DFT results

| Formula | System | Method | Remark | Result |
|---|---|---|---|---|
| cubic BN (F-43m) with C on 3.12% of the N sites (2.7×10²¹ cm⁻³) | periodic array of neutral dopants, at the undoped r2SCAN lattice, site symmetry -43m, no spin-orbit coupling | r2SCAN | not checked against measurements; another form is close in energy, and other methods may prefer it | penetration of the Fermi level into the valence band 0.259 eV; conduction band edge energy measured from the Fermi level 5.006 eV |
| InAlP2 in the P-4m2 structure with 6.25% substitution of Al by Be (6.8×10²⁰ cm⁻³) | non-SOC calculation, ordered alloy host at its undoped r2SCAN lattice constants, periodic neutral impurity array | r2SCAN | not checked against measurements | penetration of the Fermi level into the valence band 0.211 eV; conduction band edge energy measured from the Fermi level 2.120 eV |
| P-4m2 GaAlAs2 doped with 1.4×10²¹ cm⁻³ Zn (12.5% of the Al sites) | non-SOC calculation, ordered alloy host at its undoped r2SCAN lattice constants, periodic neutral impurity array | HSE06 on r2SCAN geometries | not checked against measurements | penetration of the Fermi level into the valence band 0.271 eV; conduction band edge energy measured from the Fermi level 1.994 eV |
| Si3Ge in the P-4m2 structure with 6.25% substitution of Ge by Zn (7.5×10²⁰ cm⁻³) | non-SOC calculation, ordered alloy host at its undoped r2SCAN lattice constants, periodic neutral impurity array | HSE06 on r2SCAN geometries | not checked against measurements | VBM position above E_F in the charged, jellium-compensated undoped cell with the same hole count 0.446 eV |
| Sb-doped CdTe (F-43m, 9.0×10²⁰ cm⁻³, 6.25% of Te sites substituted) | non-SOC calculation, ordered array of charge-neutral dopants, undoped r2SCAN+rVV10 cell parameters | HSE06 on r2SCAN geometries | not checked against measurements | penetration of the Fermi level into the valence band 0.159 eV; conduction band edge energy measured from the Fermi level 1.560 eV |
| hexagonal 2H-MoS2 (P63/mmc) with S sites 1.56% occupied by As (5.8×10²⁰ dopants/cm³) | bulk layered structure, periodically repeated neutral impurities, r2SCAN+rVV10 lattice of the pure host, spin-orbit coupling not included | HSE06 on r2SCAN+rVV10 geometries | not checked against measurements | VBM position above E_F in the charged, jellium-compensated undoped cell with the same hole count 0.356 eV |
| Cd-doped InSb (F-43m, 4.5×10²⁰ cm⁻³, 3.12% of In sites substituted) | non-SOC calculation, ordered array of charge-neutral dopants, undoped r2SCAN+rVV10 cell parameters | r2SCAN | not checked against measurements | penetration of the Fermi level into the valence band 0.195 eV; conduction band edge energy measured from the Fermi level 0.306 eV |
| Mg-doped InSb (F-43m, 4.5×10²⁰ cm⁻³, 3.12% of In sites substituted) | non-SOC calculation, ordered array of charge-neutral dopants, undoped r2SCAN+rVV10 cell parameters | r2SCAN | not checked against measurements | penetration of the Fermi level into the valence band 0.193 eV; conduction band edge energy measured from the Fermi level 0.362 eV |